## Pa2SCl8 in C2/m
r2SCAN+rVV10 results
E_exf: 5.1 meV Å⁻²
exfoliation energy per atom: 26 meV per atom
exfoliation energy relative to a lower-energy bulk stacking: 8.5 meV Å⁻²